Crystal  Space group  System  Method  Remark  Highest zone-center phonon [cm⁻¹]
WH  P63/mmc  -4.5% biaxial strain in the (0001) plane  MACE-MPA-0 (machine-learned potential)  without LO-TO splitting  1125
CdTlFBr2  P21/m  -  rVV10  without LO-TO splitting  318